With ωB97M-V//r²SCAN+rVV10 with a CCSD(T) cluster correction, we obtain for the etch step (*O)2Si(OH)2 + H3PO4(g) → (*O)Si(OH)2(OPO(OH)2) + *OH (H3PO4 breaking the Si-O back bond; once the site has reacted with 1 H2O) on OH-terminated α-cristobalite SiO2(101) (4.9 single silanols/nm²) (surface unit cell of 1.63 nm²) (remark: r2SCAN+rVV10 missed its lab check on barriers; a higher saddle may lie on the way; the saddle may be that of another motion) an intrinsic barrier from the adsorbed state of 1.34 eV, a TS energy relative to separated reactants of -0.10 eV and a reverse barrier of 0.62 eV. Calculations on the reaction Si2H6(g) → Si2H5* + H* (dissociative adsorption) at the two atoms of one dimer (bare Si and bare Si) on clean Ge(001)-2×1, with its top layer of Si (2.56 nm² cell) with r²SCAN+rVV10 (remark: this method missed its lab check on barriers) yield a forward reaction barrier from the adsorbed state of 0.19 eV, a transition state energy with respect to the isolated reactants of -0.42 eV, a reverse barrier of 2.11 eV and an overall kinetic barrier (largest cumulative energy climb between any state and a later one) of 0.19 eV. Calculations on the reaction N-H* + N-SiH3* → (N)2SiH2* + H2 (later ligand exchange; following N-H* + SiH3(NiPr2) → N-SiH3* + HNiPr2; the grafted Si is bonded to one NH of the surface) on β-Si3N4(0001) with 6.0 NH2 and 6.0 NH per nm² (1.50 nm² cell) with rev-vdW-DF2//r²SCAN+rVV10 (remark: r2SCAN+rVV10 missed its lab check on barriers) yield an activation barrier of 2.12 eV and a reverse activation barrier measured from the adsorbed final state of 2.11 eV. With rev-vdW-DF2//r²SCAN+rVV10, we obtain for the reaction Si-H* + Ru(cymene)(chd) → Si-Ru(chd)(cymene·H)* (Ru(cymene)(chd) = (1,3-cyclohexadiene)(p-cymene)ruthenium) on Si(100)-(2×1) with two H per dimer, one on each dimer atom (1.18 nm² surface unit cell) (remark: r2SCAN+rVV10 missed its lab check on barriers; a higher saddle may lie on the way; a lower path may exist; crowded by its periodic images) a transition-state energy relative to the adsorbed state of 1.09 eV. With RPBE//r²SCAN+rVV10, we obtain for the etch step *WOCl + *Cl → WOCl2(g) (the W is an adatom, and takes Cl from the terrace) on W(110) with 0.9 Cl per nm² on its terrace (1.13 nm² cell) (remark: not checked against measurements; a higher saddle may lie on the way; a lower path may exist) an activation barrier of 1.16 eV and a reverse reaction barrier with the products still adsorbed of 0.44 eV. Calculations on the reaction Hf(OiPr)4 → Hf(OiPr)3* + OiPr* (Hf(OiPr)4 = tetraisopropoxohafnium) on amorphous WO3 slab with a surface OH density of 4.1 per nm², modeling the native oxide on tungsten (1.46 nm² surface unit cell) with optB88-vdW//r²SCAN+rVV10 (remark: r2SCAN+rVV10 missed its lab check on barriers; one patch of a glass that a learned potential made) yield a transition-state energy relative to the adsorbed state of 0.80 eV and a TS energy relative to separated reactants of -1.74 eV. With RPBE//r²SCAN+rVV10, we obtain for the etch step CHF3(g) → CHF2 (on 3 Mo) + F (on 3 Mo) (CHF3 breaking its C-F bond) on adsorbate-free Mo(110) (surface unit cell of 1.12 nm²) (remark: not checked against measurements) an intrinsic barrier from the adsorbed state of 1.03 eV, a TS energy relative to separated reactants of 1.26 eV, a reverse barrier of 2.09 eV and an overall barrier height, max(Ej − Ei) for state j after state i of 1.26 eV. With rev-vdW-DF2//r²SCAN+rVV10, we obtain for the reaction aniline → NHPh* + H* (by N-H scission) on bare amorphous Al2O3 surface (1.11 nm² surface unit cell) (remark: r2SCAN+rVV10 missed its lab check on barriers; one patch of a glass that a learned potential made) a transition-state energy relative to the adsorbed state of 0.85 eV and a TS energy relative to separated reactants of -0.77 eV. With optB88-vdW//r²SCAN+rVV10, we obtain for the reaction F* + BuSH → SBu* + HF (BuSH = butanethiol) on amorphous HfO2 slab terminated by 6.7 F per nm² (1.19 nm² surface unit cell) (remark: r2SCAN+rVV10 missed its lab check on barriers; includes a rearrangement of the surface; one patch of a glass that a learned potential made; the slab has a lower form) a transition-state energy relative to the adsorbed state of 1.54 eV. With rev-vdW-DF2//r²SCAN+rVV10, we obtain for the reaction toluidine → C7H8N* + H* (by C-H scission, with the H going to the surface's N; toluidine = p-toluidine) on clean TiN(100) (1.16 nm² surface unit cell) (remark: r2SCAN+rVV10 missed its lab check on barriers) a transition-state energy relative to the adsorbed state of 1.32 eV and a TS energy relative to separated reactants of 0.01 eV. With HSE06-D3(BJ)//r²SCAN+rVV10, we obtain for the reaction BH3(g) → BH2* + H* (dissociative adsorption) at the two atoms of one dimer (bare Ge and bare Ge) on H-terminated Ge(001)-(2×1) except at the reaction site (surface cell area 2.56 nm²) (remark: r2SCAN+rVV10 missed its lab check on barriers) a forward reaction barrier from the adsorbed state of 0.09 eV and a transition state energy with respect to the isolated reactants of -1.46 eV. With rev-vdW-DF2//r²SCAN+rVV10, we obtain for the reaction H* + H* → H2(g) (recombinative desorption) at the two atoms of one dimer (Si-H and Si-H) on otherwise clean Si0.25Ge0.75(001)-(2×1) coherently strained to Si (−3.0% strain) (surface cell area 2.36 nm²) (remark: r2SCAN+rVV10 missed its lab check on barriers; one random arrangement of the alloy) an activation barrier of 2.26 eV and a reverse activation barrier measured from the adsorbed final state of 0.68 eV. Calculations on the reaction SiH3* → SiH2* + H* (decomposition of an adsorbed fragment; the group's H moves to a surface Si atom that is three or more bonds from its site, and its Si atom bonds to a surface Si atom that is two bonds from its site) at the two atoms of one dimer (Si-SiH3 and Si-H) on otherwise clean Si(001)-2×1, with one P atom in the nearest like top site that isn't bonded to the site (2.36 nm² cell) with HSE06-D3(BJ)//r²SCAN+rVV10 (remark: r2SCAN+rVV10 missed its lab check on barriers; a bare dimer is flat rather than buckled in some state) yield an activation barrier of 1.07 eV and a reverse barrier of 1.62 eV. With r²SCAN on r²SCAN+rVV10 geometries, we obtain for the reaction Si-C + NH3 → Si-NH2 + H-C of one molecule with one Si-C bond in SiCO glass without hydrogen (carbon content 9 at.%, represented by Si42C10O64) (average of 3 typical bonds) (remark: barely checked against measurements; the glass is a bond-switching model; probably about 0.2 eV too low, to judge by coupled cluster on molecules; includes the molecule's move from another atom, where it may react more easily) a barrier to reaction from the molecule's energetically most favourable state beside the bond of 2.60 eV.